r2SCAN+rVV10 predicts that a neutral Fr vacancy in FrRbMnF6 (F-43m) (36-atom cell) has a total spin moment ms of the cell of 11 μB and a maximum local spin moment of 2.412 μB.